Simulation summary

| Compound | System | Theory | Remark | Lowest principal static k-value | Middle eigenvalue of the static dielectric tensor | Largest eigenvalue of the static dielectric tensor |
|---|---|---|---|---|---|---|
| NaTaO3 perovskite | (110) film at +2% biaxial strain, space group Pna21, pseudocubic axes a ≤ b, single domain at 0 K and fixed strain | r2SCAN+rVV10 with PBEsol's Born charges and ε∞ | this method missed its lab check; functionals disagree on how polar it is; the cell is polar, so this may be a frozen ferroelectric's response; its force constants are noisier than usual; the soft mode is very sensitive to the pseudopotentials | 96.2 | 128 | 242 |